DFT results

With HSE06, we obtain for TaV3Co2 in Fmm2 a formation energy per atom of 0.1 eV per atom.
With r2SCAN+SOC, we obtain for La2ZnGa2 in C2/m (remark: doubtful: it includes the strain energy of another functional's geometry) a formation energy per atom of -0.6 eV per atom.
With r2SCAN, we obtain for Ca6Cu6As3PSb2 in P-6 a formation energy per atom of -0.8 eV per atom.
Calculations on Na2Li2CaBi2 in R-3m with HSE06 yield a formation energy per atom of -0.7 eV per atom.
With SevenNet-0 (machine-learned potential), we obtain for TlNbOF4 in C2 a formation energy per atom of -2.7 eV per atom.
Calculations on CsSnFBr2 in P21/m with r2SCAN+D3(BJ)+SOC (remark: doubtful: it includes the strain energy of another functional's geometry) yield a formation energy per atom of -1.9 eV per atom.
Calculations on W2STe3 in P-3m1 with r2SCAN (remark: doubtful: it includes the strain energy of another functional's geometry) yield a formation energy per atom of -0.2 eV per atom.
Calculations on cubic Cs2HfBr6 with r2SCAN yield a formation energy per atom of -2.0 eV per atom. When Cs2HfBr6 (Fm-3m) is measured, the formation enthalpy is -1793 kJ/mol (298 K).
Calculations on TaPt2Ni in Pmmn with r2SCAN+rVV10 yield a formation energy per atom of -0.7 eV per atom.
Calculations on Ti4CoNi3 in Amm2 with PBEsol yield a formation energy per atom of -0.4 eV per atom.
With r2SCAN, we obtain for CsAg3Se2 in C2/m a formation energy per atom of -0.5 eV per atom.
Calculations on SnSiGe2C in Cm with BLYP (remark: doubtful: it includes the strain energy of another functional's geometry) yield a formation energy per atom of 0.6 eV per atom.
With r2SCAN+SOC, we obtain for PdAuSb2 in P-3m1 a formation energy per atom of -0.2 eV per atom.
Calculations on RuNiCu2 in R3m with SevenNet-0 (machine-learned potential) yield a formation energy per atom of 0.1 eV per atom.
Calculations on Mn2Co2SiGe in P-6m2 with LDA (remark: doubtful: it includes the strain energy of another functional's geometry) yield a formation energy per atom of -0.3 eV per atom.
Calculations on HfTiPt2Se6Te2 in P1 with optB88-vdW (remark: doubtful: it includes the strain energy of another functional's geometry) yield a formation energy per atom of -0.7 eV per atom.
With PBEsol, we obtain for Al3InO6 in C2/m a formation energy per atom of -2.6 eV per atom.
Calculations on Sc8P4Se3S in Fmm2 with r2SCAN+rVV10 (remark: doubtful: it includes the strain energy of another functional's geometry) yield a formation energy per atom of -1.9 eV per atom.
Calculations on ZrRhPdAl in I-4m2 with r2SCAN+rVV10 (remark: doubtful: it includes the strain energy of another functional's geometry) yield a formation energy per atom of -0.9 eV per atom.
Calculations on YRhZn3Cd in R3m with PET-OMat-S (machine-learned potential) yield a formation energy per atom of -0.4 eV per atom.
With PBEsol, we obtain for Nb2Sn in I4/mmm a formation energy per atom of -0.2 eV per atom.
With MACE-MPA-0 (machine-learned potential), we obtain for Bi6TeO12 in R-3 a formation energy per atom of -1.4 eV per atom.
Calculations on CaFeCoC2 in I-4m2 with LDA (remark: doubtful: it includes the strain energy of another functional's geometry) yield a formation energy per atom of -0.3 eV per atom.
Calculations on LaGe3 in R-3m with r2SCAN yield a formation energy per atom of -0.5 eV per atom.
With HSE06, we obtain for YNiB4 in I4/mmm (remark: doubtful: it includes the strain energy of another functional's geometry) a formation energy per atom of -0.6 eV per atom.
Calculations on ZrIrNiAl in F-43m with PET-OMat-S (machine-learned potential) yield a formation energy per atom of -0.8 eV per atom.
With r2SCAN, we obtain for MoCrC2 in P63/mmc a formation energy per atom of 0.0 eV per atom.
With SevenNet-l3i5 (machine-learned potential), we obtain for AgCu2PSe4 in I-42m a formation energy per atom of -0.1 eV per atom.
Calculations on Sn2Si3 in I-4m2 with optB88-vdW (remark: doubtful: it includes the strain energy of another functional's geometry) yield a formation energy per atom of 0.2 eV per atom.
With r2SCAN+SOC, we obtain for RbAlSbH in R3m (remark: doubtful: it includes the strain energy of another functional's geometry) a formation energy per atom of -0.5 eV per atom.
Calculations on RbGaF3 in P-1 with SCAN+rVV10 (remark: doubtful: it includes the strain energy of another functional's geometry) yield a formation energy per atom of -2.8 eV per atom.
With BEEF-vdW, we obtain for Hf2NbTe6 in C2/m a formation energy per atom of -0.6 eV per atom.